| Formula | Symmetry | Case | Theory | Remark | Result |
|---|---|---|---|---|---|
| CsKNa2Cd4P4 | I4mm, tetragonal | - | WC | doubtful: the gap is so narrow that the bands may be inverted | electron effective mass m* 0.07 m_0 |
| LiHfIrGe | F-43m, cubic | - | DFT (PBEsol) | - | bulk modulus B0 169 GPa |
| Au8In2Bi | P-1, triclinic | -0.8% biaxial strain in the (100) plane | r2SCAN meta-GGA | - | mean atomic volume 20.3 Å³ per atom |
| InCuSSe | C2/m | - | DFT (PBEsol) | - | formation energy per atom -0.39 eV atom⁻¹ |